When the metal with the most spin at an O vacancy (charge +1) in low-density a-InGaZnO₄ model with ρ = 5.53 g·cm⁻³ is calculated with HSE06 on r²SCAN geometries (remark: not checked against measurements; a learned potential made the glass; this method's Ga and In couplings were 30 to 70% too small in two measured radicals; the isotropic part lacks core polarization; such forms are almost never the stable ones; some sites may ionize in a larger cell), the isotropic ¹¹⁵In hyperfine coupling (mean over 13 sites where that is In) is 3181 MHz, the isotropic ¹¹⁵In hyperfine coupling (lowest of 13 sites where that is In) is 1635 MHz, the isotropic ¹¹⁵In hyperfine coupling (highest of 13 sites where that is In) is 5722 MHz, the scatter (1σ) of the isotropic ¹¹⁵In hyperfine coupling (over 13 sites where that is In) is 1460 MHz, the isotropic ¹¹⁵In hyperfine coupling (mean over the 8 sites where it's bonded to 4 O) is 3339 MHz and the isotropic ¹¹⁵In hyperfine coupling (mean over the 4 sites where it's bonded to 5 O) is 2286 MHz.

We ran r²SCAN+rVV10 on adsorbed CH₂F₂ on alpha-cristobalite SiO₂(101), 4.9 single SiOH/nm² (adsorbed as the whole molecule, 0.61 per square nanometre) and found that its shortest hydrogen bond (O-H···F, from the surface's H to the acceptor) is 1.90 Å, its largest change in C-F bond length on adsorption is 0.024 Å and its largest change in C-H bond length on adsorption is -0.002 Å.

We ran GGA-PBEsol on O on an interstitial site of the asymmetric 48.9° Σ51 grain boundary (1 4̄ 0)/(1̄0 2̄ 7) in bcc Mo (MLIP stability rank 49/121 (rank 1 most stable), solute coverage 0.81 atoms/nm²) (remark: not checked against measurements) and found that its segregation energy from its most stable site in bulk Mo (negative if bound) is -1.90 eV.

We ran rev-vdW-DF2 on an adlayer of CH2CHCHCH2 on Ru(0001) (1.02 nm² cell) (remark: a forced packing, past saturation) and found that its work function (4.9 per nm²) is 3.86 eV and its mean Bader charge per adsorbate (4.9 per nm²) is -0.41 e.

We ran r²SCAN on r²SCAN+rVV10 geometries on an unsupported 5-cation-layer (111) slab cleaved from ferroelectric o-HfO₂ (Pca21) (clean slab with relaxed in-plane lattice vectors, areas from the initial (as-cut) cell, polar axis along [001]) (remark: not checked against measurements; includes the effect of the field from its faces' net charge) and found that its excess energy per surface area (mean of both faces, relative to the crystal) is 1.481 J/m² and its energy relative to the bulk monoclinic (P21/c) phase is 476.8 meV per cation.

When the reaction Si-H* + Hf(NEtMe)4 → Si-NEtMe* + HfH(NEtMe)3 (ligand's swap with surface hydrogen) on Si(100) (2×1) surface with two H per dimer, one on each dimer atom (1.18 nm² simulation cell) is calculated with rev-vdW-DF2//r²SCAN+rVV10 (remark: not checked against measurements; crowded by its periodic images), the activation barrier (from the adsorbed state) is 0.92 eV, the transition-state energy (relative to the separated reactants) is 0.11 eV and the reverse barrier (from the adsorbed products) is 0.48 eV.

We ran ωB97M-V//ωB97X-D3(BJ) on the gas-phase unimolecular decomposition of the Ni(C₂H₄)(CO)₂ cation to the Ni(CO)₂ cation and neutral C₂H₄ (remark: not checked against measurements; far from the other functionals; the double hybrid and the other functionals disagree) and found that its dissociation energy at 0 K is 1.22 eV.

When a free-standing (100) film of 5 cation layers cut from rock salt (Fm-3m) AlN (bare) is calculated with r²SCAN+rVV10 (remark: not checked against measurements; the k-mesh can miss a band edge), the ionisation energy (mean of both faces) is 4.96 eV, the electron affinity (mean of both faces) is 1.16 eV and the calculated band gap (counting any surface states) is 3.80 eV.